formula; space group; functional; remark; formation enthalpy [eV atom⁻¹]
Zr4CoNi; I422; DFT (r2SCAN); -; -0.24
CoPt3Ni3; Imm2; TM; doubtful: it includes the strain energy of another functional's geometry; -0.05
CdSnHg2Se4; Pmn21; MACE-MPA-0 (machine-learned potential); -; -0.30
YSc5N6; P2/m; DFT (r2SCAN); doubtful: it includes the strain energy of another functional's geometry; -2.14
Al3InGa6P10; P1; DFT (LDA); doubtful: it includes the strain energy of another functional's geometry; -0.44
Co3AlSi5; C2/c; PET-OMat-S (machine-learned potential); -; -0.44
Sr4LiAg3Te4F4; I-42m; hybrid DFT (HSE06); -; -2.20
Ca2MgSe3; Immm; DFT (r2SCAN); -; -2.01
Fe10Ga5Sn; Immm; DFT (PBEsol); -; -0.07
Pb6STe5; P-3m1; vdW-DF-cx; doubtful: it includes the strain energy of another functional's geometry; -0.42
VSn2Se6; R-3; r2SCAN+D3(BJ); -; -0.49
GaAlBAs3; Cm; DFT (r2SCAN); -; -0.27